We ran DFT-HSE06 on a fluorine atom occupying an oxygen lattice site (FO) (site 3 of 3) in Mg3Pb3P2TeO14 in #150 (substitution level 1/28) (remark: doubtful: two programs disagree under PBEsol) and found that its ΔE_sub is 1.45 eV. When an antimony atom occupying a lead lattice site (SbPb) (next to 1 S and 5 Se) in ordered PbSe0.5S0.5 in #129 (substitution level 1/16) is calculated with DFT-r2SCAN (remark: doubtful), the ΔE_sub is 1.40 eV. We ran r2SCAN+D3(BJ) on Cd substituting for Ag (site 1 of 3) in Pt3Ag5 in R-3m (1 in 20) and found that its ΔE_sub is -0.58 eV. We ran DFT-r2SCAN on a tin atom occupying a silicon lattice site (SnSi) (site 13 of 13) in Ge2Si13C in #8 (substitution level 1/39) and found that its ΔE_sub is 0.62 eV. We ran DFT-PBEsol on a gallium atom occupying an indium lattice site (GaIn) (site 3 of 6) in In6AsSb5 in #1 (substitution level 1/18) and found that its ΔE_sub is -0.10 eV. We ran r2SCAN+SOC on a lithium atom occupying a silver lattice site (LiAg) in CaAu10Ag2 in #2 (substitution level 1/4) (remark: doubtful: it includes the strain energy of another functional's geometry) and found that its ΔE_sub is -1.14 eV. We ran DFT-PBEsol on a tin atom occupying a polonium lattice site (SnPo) in Hg2PoTe in #123 (substitution level 1/8) (remark: doubtful) and found that its ΔE_sub is 0.05 eV. We ran PET-MAD-S 1.6 (machine-learned potential) on a fluorine atom occupying a nitrogen lattice site (FN) in Ti2ZnN MAX phase (substitution level 1/8) and found that its ΔE_sub is 1.44 eV. When Br substituting for S (next to 3 Cd and 1 Mg) in MgCdSSe in Pm (1 in 8) is calculated with DFT-HSE06 (remark: doubtful: it includes the strain energy of another functional's geometry), the ΔE_sub is 1.45 eV. We ran PET-OMat-S (machine-learned potential) on a platinum atom occupying a ruthenium lattice site (PtRu) in ordered RuCl2.5I0.5 in #38 (substitution level 1/8) (remark: doubtful: it includes the strain energy of another functional's geometry) and found that its ΔE_sub is 0.97 eV. When a strontium atom occupying an indium lattice site (SrIn) in rock-salt InSe in #225 (substitution level 1/16) is calculated with DFT-r2SCAN, the ΔE_sub is -2.98 eV. We ran SG4 on Si substituting for Ge in ZrGeO4 in C2/c (1 in 4) and found that its ΔE_sub is -2.94 eV. When a gallium atom occupying a zinc lattice site (GaZn) in BeZnS2 in #122 (substitution level 1/8) is calculated with PBEsol+D3(BJ) (remark: doubtful: it includes the strain energy of another functional's geometry), the ΔE_sub is 1.65 eV. When a titanium atom occupying a zirconium lattice site (TiZr) (site 1 of 2) in ZrCo3B2 in #166 (substitution level 1/6) is calculated with DFT-r2SCAN, the ΔE_sub is 0.18 eV. When a selenium atom occupying a sulfur lattice site (SeS) (site 2 of 6) in AgP2BiS6 in #2 (substitution level 1/24) is calculated with r2SCAN+D3(BJ)-ATM (remark: doubtful: it includes the strain energy of another functional's geometry), the ΔE_sub is 0.33 eV. When a zinc atom occupying an aluminum lattice site (ZnAl) (site 2 of 3) in ordered In0.25Al0.75P in #6 (substitution level 1/12) is calculated with PET-OMat-S (machine-learned potential), the ΔE_sub is 1.05 eV. When C substituting for Ge (next to 4 Si) in SnSiGe2 in P-4m2 (1 in 16) is calculated with DFT-r2SCAN, the ΔE_sub is 2.16 eV. We ran r2SCAN+SOC on Ca substituting for Ba (site 1 of 2) in NaBa3Ru2O9 in P-3m1 (1 in 6) (remark: doubtful: it includes the strain energy of another functional's geometry) and found that its ΔE_sub is 0.68 eV. We ran DFT-PBEsol on a lead atom occupying an aluminum lattice site (PbAl) in ZrCo2Al in #225 (substitution level 1/8) and found that its ΔE_sub is 1.84 eV. When a lead atom occupying a strontium lattice site (PbSr) in SrPdF4 in #140 (substitution level 1/4) is calculated with PET-OMat-S (machine-learned potential), the ΔE_sub is 4.64 eV. When a sulfur atom occupying a phosphorus lattice site (SP) (site 3 of 3) in B5P3AsSb in #160 (substitution level 1/12) is calculated with DFT-r2SCAN, the ΔE_sub is 1.74 eV. When a copper atom occupying a chromium lattice site (CuCr) in TaCrB4 in #191 (substitution level 1/4) is calculated with DFT-PBEsol, the ΔE_sub is 2.09 eV. When Co substituting for Ni in Ru2Ni in Cmcm (1 in 12) is calculated with DFT-PBEsol, the ΔE_sub is 0.00 eV. We ran DFT-r2SCAN on Bi substituting for Pb (site 1 of 2) in NaScPb2O6 in R3 (1 in 6) and found that its ΔE_sub is -0.04 eV.